First-principles data

NiCu3Ag2 (P-3m1, No. 164) by MACE-MPA-0 (machine-learned potential) => lowest zone-centre optic mode frequency (negative when imaginary) 46.01 cm-1
gallium(I) fluoride (Imma, No. 74) by r2SCAN+D3(BJ) => average volume per atom 16.5 Å3/atom
Co2Sn3Pb (Fmm2, No. 42), at 2 GPa by r²SCAN => lattice parameter a 5.459 angstrom, b lattice parameter 9.031 angstrom, cell length c 8.925 angstrom, density ρ 10.28 g/cm^3, average nearest-neighbor distance 2.709 angstrom, min. Pb–1NN distance 2.765 angstrom
Cu3Au-type TiPt3, at 4 GPa by r²SCAN => lowest zone-centre optic mode frequency (negative when imaginary) 105.3 cm-1